Q: What does PBEsol give for tetragonal HfZrN2O (No. 107)?
A: The bulk modulus is 161 GPa.

Task: estimate the r2SCAN result for tetragonal Zn3In (No. 139) (at the lattice parameters of Pd3In).
Answer: computed band gap 0.0 eV

Task: estimate the WC result for ScMnNiPt (F-43m) (on the lattice of ScMnRhPt).
Answer: density of states within about 0.2 eV of the Fermi level 0.665 states/eV per atom, mean Fermi velocity 4.870 10⁵ m/s, spin polarisation near the Fermi level -18.58 % and largest spin moment on one atom 3.875 μB

Q: What does HSE06 give for monoclinic CaAuInGa (No. 12)?
A: The lowest optical phonon at the zone centre (negative if imaginary) is 63.71 cm⁻¹.